Computed values

With DLPNO-CCSD(T)/CBS//B3LYP-D4 plus ωB97M-V/SMD solvation, we obtain for aqueous HF etching of the Si–Si bond in SiH$_2$(NH$_2$)-SiH$_3$, a cluster model of Si-rich nitride (3 extra explicit H2O, [etchant] = 1 M, associative pathway) (remark: this method missed its lab check; in ωB97M-V/SMD it lies below a neighboring minimum, so is no barrier from that side; a structure keeps a stray imaginary mode) a Gibbs energy of the Si–O bond-forming transition state (TS2) at 25 °C measured from the reactants at infinite separation of 6.3 kJ mol⁻¹.
Calculations on the Si(CH$_3$)$_2$(NH$_2$)-NHSiH$_3$ + HF$_2$⁻ + NH$_4$⁺ reaction (aqueous, Si-N cleavage, SiCN cluster model) (associative route in 1 M pre-associated etchant with 3 extra explicit solvent waters) with r²SCAN-D4/SMD//B3LYP-D4 (remark: this method missed its lab check; in ωB97M-V/SMD it lies below a neighboring minimum, so is no barrier from that side) yield a ΔG‡(TS2, H transfer) measured from the separated reactants at 25 °C of -2.1 kJ mol⁻¹.
Calculations on the aqueous cleavage of the Si-O bond of Si(C(CH3)3)(OH)2-OSiH3 (a cluster model of a low-k film or a silane's monolayer) by H3PO4 (3 further explicit waters, etchant at 1 mol/L, associative path) with LC-ωPBE-D3(BJ)/SMD//B3LYP-D4 (remark: this method missed its lab check; in ωB97M-V/SMD it lies below a neighboring minimum, so is no barrier from that side) yield a ΔG‡(TS2, H transfer) measured from the separated reactants at 25 °C of 85.6 kJ mol⁻¹ and a G$_{rel}$ of the 3rd TS (H transfer, T = 25 °C, zero at separated reactants) of 91.0 kJ mol⁻¹.
Calculations on Si-N bond scission by aqueous H$_3$PO$_4$ in Si(NH$_2$)$_2$(OH)-NHSiH$_3$ (a model cluster for Si3N4) (etchant at 1 mol/L, no additional explicit waters, associative path) with r²SCAN-D4/SMD//B3LYP-D4 (remark: this method missed its lab check; the vibrations don't confirm a saddle) yield a ΔG‡(TS2, H transfer) measured from the separated reactants at 25 °C of -41.4 kJ mol⁻¹.
Calculations on the aqueous cleavage of the Si-Si bond of SiH2(SiH3)-SiH3 (a cluster model of silicon) by HF2⁻ (6 further explicit waters, etchant at 1 mol/L, associative path) with ωB97M-V/SMD//B3LYP-D4 (remark: this method missed its lab check; no saddle was found, so a constrained structure stands in for it) yield a ΔG(separated reactants → TS2) at 25 °C (H transfer with Si–Si bond breaking) of 109.1 kJ mol⁻¹ and a ΔG(25 °C) for separated reactants → TS3 (H transfer accompanying Si–F formation) of 111.5 kJ mol⁻¹.
With ωB97M-V/SMD//B3LYP-D4, we obtain for the aqueous cleavage of the Si-Ge bond of SiH(OH)2-GeH3 (a cluster model of SiGe) by OH⁻ with N(CH3)4⁺ (3 further explicit waters, etchant at 1 mol/L, its parts already together, associative path) (remark: this method missed its lab check; in ωB97M-V/SMD it lies below a neighboring minimum, so is no barrier from that side) a free energy of the second transition state (Si–Ge bond breaking) relative to the isolated reactants at 25 °C of -8.2 kJ mol⁻¹.
With r²SCAN-D4/SMD//B3LYP-D4, we obtain for the aqueous cleavage of the Si-Ge bond of Si(OH)2-Ge on an edge of a ten-atom cage cut from silicon and capped with H, as on a (100) face, with Si elsewhere (a cluster model of SiGe) by HF (3 extra explicit H2O, [etchant] = 1 M, associative pathway) (remark: this method missed its lab check; in ωB97M-V/SMD it lies below a neighboring minimum, so is no barrier from that side) a free energy of the second transition state (Si–Ge bond breaking) relative to the isolated reactants at 25 °C of 31.9 kJ mol⁻¹.
Calculations on the aqueous cleavage of the Si-Cl bond of SiH(SiH3)2-Cl (a cluster model of silicon after a halogen's etch) by F⁻ (3 further explicit waters, etchant at 1 mol/L, associative path) with ωB97M-V/SMD//B3LYP-D4 (remark: this method missed its lab check; no saddle was found, so a constrained structure stands in for it) yield a free energy of the second transition state (Si–Cl bond breaking) relative to the isolated reactants at 25 °C of -30.8 kJ mol⁻¹.
With r²SCAN-D4/SMD//B3LYP-D4, we obtain for the aqueous cleavage of the Si-N bond of Si(OH)F2-NHSiH3 (a cluster model of silicon nitride) by HO2⁻ (keeping its O-O bond) (3 further explicit waters, etchant at 1 mol/L, associative path) (remark: this method missed its lab check; in ωB97M-V/SMD it lies below a neighboring minimum, so is no barrier from that side) a ΔG‡(TS2, H transfer) measured from the separated reactants at 25 °C of -13.5 kJ mol⁻¹ and a fourth transition-state free energy with respect to infinitely separated reactants (silicon–nitrogen bond cleavage, 25 °C) of -2.6 kJ mol⁻¹.
With ωB97M-V/C-PCM//B3LYP-D4, we obtain for the aqueous cleavage of the Si-Si bond of SiH-Si at a corner of a ten-atom silicon cage capped with H, as on a (111) face (a cluster model of silicon), by OH⁻ with N(CH$_3$)$_4$⁺ (associative route in 1 M pre-associated etchant with 3 extra explicit solvent waters) (remark: this method missed its lab check; no saddle was found, so a constrained structure stands in for it) a ΔG(TS2, Si–Si cleavage) vs. separated reactants at 25 °C of 26.4 kJ mol⁻¹.
With ωB97M-V/C-PCM//B3LYP-D4, we obtain for the aqueous cleavage of the Si-O bond of Si(CH=CH2)(CH3)2-OSiH3 (a cluster model of a silylated oxide or low-k film) by water (helped by H3PO4) (3 further explicit waters, etchant at 1 mol/L, associative path) (remark: this method missed its lab check; in ωB97M-V/SMD it lies below a neighboring minimum, so is no barrier from that side) a ΔG$_{TS2}$ (Si-O breaking + 2 H transfers, T = 25 °C, relative to the free reactants) of 111.8 kJ mol⁻¹.
Calculations on the aqueous cleavage of the Si-Ge bond of SiH2-Ge on an edge of a ten-atom cage cut from silicon and capped with H, as on a (100) face, with Si elsewhere (a cluster model of SiGe) by HF (3 extra explicit H2O, [etchant] = 1 M, associative pathway) with PBE0-D3(BJ)/SMD//B3LYP-D4 (remark: this method missed its lab check; no saddle was found, so a constrained structure stands in for it) yield a free energy of the second transition state (Si–Ge bond breaking) relative to the isolated reactants at 25 °C of 102.6 kJ mol⁻¹.
Calculations on the oxidative attack of Br$_2$ on the Cd–Te bond of the Cd(OH)(H$_2$O)$_2$–TeH cluster model of CdTe in water (stepwise oxidative pathway, 1 M etchant, 3 added explicit waters) with LC-ωPBE-D3(BJ)/SMD//B3LYP-D4 (remark: this method missed its lab check; no saddle was found, so a constrained structure stands in for it; in ωB97M-V/SMD it lies below a neighboring minimum, so is no barrier from that side; a structure keeps a stray imaginary mode; includes the metal's uptake of water; the metal may hold too few waters) yield a ΔG(TS2, Br–Br cleavage) vs. separated reactants at 25 °C of -95.0 kJ mol⁻¹.
Calculations on the aqueous cleavage of the Si-Si bond of SiH-Si at a corner of a ten-atom cage cut from silicon and capped with H, as on a (111) face (a cluster model of silicon) by water (helped by H3PO4) (3 extra explicit H2O, [etchant] = 1 M, associative pathway) with PBE0-D3(BJ)/SMD//B3LYP-D4 (remark: this method missed its lab check; in ωB97M-V/SMD it lies below a neighboring minimum, so is no barrier from that side) yield a ΔG(TS2, Si–Si cleavage) vs. separated reactants at 25 °C of 139.0 kJ mol⁻¹ and a ΔG(TS3, 2 H transfers) vs. separated reactants at 25 °C of 127.7 kJ mol⁻¹.
With ωB97M-V/C-PCM//B3LYP-D4, we obtain for the aqueous oxidation of the Ge-Ge bond of Ge(OGeH3)(GeH3)2-GeH3 (a cluster model of germanium under its native oxide) by peracetic acid (stepwise oxidative pathway, 1 M etchant, 3 added explicit waters) (remark: this method missed its lab check; probably too high, as this functional overestimates saddles with a long O-O bond) a Gibbs free energy of TS2 (Ge–O formation, Ge–Ge and O–O cleavage, H transfer) relative to the separated reactants at 25 °C of 117.6 kJ mol⁻¹.
With DLPNO-CCSD(T)/CBS//B3LYP-D4 plus ωB97M-V/SMD solvation, we obtain for hydrated F⁻ cleaving the Si-Si bond of SiH$_3$-SiH$_3$, a cluster model of silicon (4 extra explicit H2O, [etchant] = 1 M, associative pathway) (remark: this method missed its lab check; no saddle was found, so a constrained structure stands in for it) a ΔG(TS2, Si–Si cleavage) vs. separated reactants at 25 °C of 85.8 kJ mol⁻¹ and a G$_{rel}$ of the 3rd TS (Si-O bond-forming step, T = 25 °C, zero at separated reactants) of 89.7 kJ mol⁻¹.